According to HSE06 on r²SCAN+rVV10 geometries, polar orthorhombic (Pca21) HfO2 with Sc on 6.25% of the cation sites and compensating vacancies on 1.56% of the O sites ((001) epitaxial film, -3% biaxial strain, alloy modeled by one Hf30Sc2O63 SQS, polarization reversal of 32 formula units along the lowest path found without constraints) (remark: not checked against measurements; the path passes a structure below both polar states) has a switching barrier of 27.4 meV per formula unit.
At the r²SCAN+rVV10 level, polar orthorhombic (Pca21) Hf0.5Zr0.5O2 with Gd on 3.12% of the cation sites, Ga on 3.12% of the cation sites and compensating vacancies on 1.56% of the O sites (stress-free, one quasi-random Hf15Zr15GdGaO63 cell, uniform polarization reversal through the tetragonal structure) (remark: not checked against measurements) shows a switching barrier of 38.9 meV per formula unit, an energy of the reversed state relative to the start, with the dopants left in place of 21.0 meV per formula unit and a spontaneous polarization (half the charge switched along c) of 47.5 μC/cm².
At the r2SCAN meta-GGA level, Hf0.5Zr0.5O2:(Al,Ta) in the polar Pca2₁ phase, on 3.12% and 3.12% of cation sites respectively (no applied stress, Hf15Zr15AlTaO64 quasirandom supercell (one configuration), homogeneous reversal via polar-spacer layer interchange) (remark: not checked against measurements; another path to the same state is lower) shows a switching barrier of 44.8 meV per formula unit.
At the DFT (PBEsol) level, polar orthorhombic (Pca21) ZrO2 with Ca on 3.12% of the cation sites and compensating vacancies on 1.56% of the O sites (ε = 0% (biaxial), (111) film, Zr31CaO63 SQS supercell, uniform P reversal, oxygen moving across the cation planes via a Pbcm structure) (remark: not checked against measurements) shows a switching barrier of 136.7 meV per formula unit, an energy of the reversed state relative to the start, with the dopants left in place of -0.1 meV per formula unit and a spontaneous polarization (half the charge switched along c) of 65.2 μC/cm².
According to r2SCAN meta-GGA, polar orthorhombic (Pca21) HfO2 with Y on 3.12% of the cation sites and Ta on 3.12% of the cation sites (stress-free, one quasi-random Hf30YTaO64 cell, lowest unconstrained path found for polarization reversal in 32 formula units) (remark: not checked against measurements) has a switching barrier of 62.5 meV per formula unit.
According to r2SCAN meta-GGA, wurtzite ZnO with Mg on 66.7% of the cation sites ((0001) film at -3% biaxial strain, one quasi-random Mg32Zn16O48 cell, uniform polarization reversal through the layered hexagonal structure) (remark: not checked against measurements) has a switching barrier of 241.0 meV per formula unit and an energy of the reversed state relative to the start, with the dopants left in place of -0.2 meV per formula unit.
At the DFT (PBEsol) level, polar orthorhombic (Pca21) HfO2 with Bi on 6.25% of the cation sites and compensating vacancies on 1.56% of the O sites (fully relaxed, one Hf30Bi2O63 SQS, uniform switching through the tetragonal P4_2/nmc structure) (remark: not checked against measurements; the tetragonal structure is distorted) shows a switching barrier of 79.5 meV per formula unit, an energy of the reversed state relative to the start, with the dopants left in place of 42.6 meV per formula unit and a spontaneous polarization (half the charge switched along c) of 48.5 μC/cm².
According to r²SCAN+rVV10, w-AlN:In with In at 8.33% of cation sites (stress-free, one Al44In4N48 SQS, homogeneous ferroelectric reversal along the path through the layered-hexagonal nonpolar reference) (remark: not checked against measurements) has a switching barrier of 266.4 meV per formula unit, an energy of the reversed state relative to the start, with the dopants left in place of 0.1 meV per formula unit and a spontaneous polarization (half the charge switched along c) of 132.5 μC/cm².
At the DFT (PBEsol) level, wurtzite-structure GaN with 12.5% cation-site occupancy by hafnium and 4.17% charge-compensating metal-site vacancies (stress-free, one Ga40Hf6N48 SQS, homogeneous ferroelectric reversal along the path through the layered-hexagonal nonpolar reference) (remark: not checked against measurements) shows a switching barrier of 290.7 meV per formula unit, an energy of the reversed state relative to the start, with the dopants left in place of -0.4 meV per formula unit and a spontaneous polarization (half the charge switched along c) of 121.1 μC/cm².
According to DFT-LDA, Mg-Ta co-doped wurtzite AlN with 8.33% Mg and 4.17% Ta on the cation sites (no applied stress, one quasirandom Al42Mg4Ta2N48 supercell, lowest-energy route found for polarity inversion of 48 f.u., path unconstrained) (remark: not checked against measurements) has a switching barrier of 83.9 meV per formula unit.
According to DFT (PBEsol), polar orthorhombic (Pca21) Hf0.5Zr0.5O2 with Gd on 12.5% of the cation sites and compensating vacancies on 3.12% of the O sites (no applied stress, one quasirandom Hf14Zr14Gd4O62 supercell, lowest-energy route found for polarity inversion of 32 f.u., path unconstrained) (remark: not checked against measurements) has a switching barrier of 62.2 meV per formula unit.
According to HSE06 on r²SCAN+rVV10 geometries, polar orthorhombic (Pca21) HfO2 with Mg on 3.12% of the cation sites and compensating vacancies on 1.56% of the O sites ((111)-oriented film at +1% epitaxial strain, biaxial, one Hf31MgO63 special quasirandom structure, uniform switching in which polar layers become spacers and vice versa) (remark: not checked against measurements; may be too low, as this method's own top may lie elsewhere; another path to the same state is lower) has a switching barrier of 43.9 meV per formula unit.
According to r²SCAN+rVV10, w-AlN:Sc with Sc at 33.3% of cation sites ((0001) film, -3% biaxial strain, Al32Sc16N48 SQS cell, homogeneous polarization switching via the h-BN-like structure) (remark: not checked against measurements) has a switching barrier of 467.8 meV per formula unit and an energy of the reversed state relative to the start, with the dopants left in place of 1.5 meV per formula unit.
At the DFT (PBEsol) level, polar orthorhombic (Pca21) HfO2 with Y on 6.25% of the cation sites, Si on 3.12% of the cation sites and compensating vacancies on 1.56% of the O sites (stress-free, one quasi-random Hf29Y2SiO63 cell, uniform polarization reversal with the polar and spacer layers swapping roles) (remark: not checked against measurements; includes an atom's hop to another site; another path to the same state is lower) shows a switching barrier of 95.2 meV per formula unit.
According to r²SCAN+rVV10, Pca2₁ HfO2 ((011) film, biaxial strain ε = -3%, uniform switching, oxygen passing through the cation planes via the Pbcm structure) (remark: not checked against measurements) has a switching barrier of 150.5 meV per formula unit, a spontaneous polarization (half the charge switched along c) of 65.8 μC/cm² and a spontaneous polarization (normal to the film) of 47.9 μC/cm².
At the r2SCAN meta-GGA level, polar orthorhombic (Pca21) ZrO2 with Sr on 3.12% of the cation sites and compensating vacancies on 1.56% of the O sites (ε = +2% (biaxial), (111) film, Zr31SrO63 SQS supercell, uniform P reversal, oxygen moving across the cation planes via a Pbcm structure) (remark: not checked against measurements) shows a switching barrier of 149.0 meV per formula unit, an energy of the reversed state relative to the start, with the dopants left in place of -1.0 meV per formula unit and a spontaneous polarization (half the charge switched along c) of 70.7 μC/cm².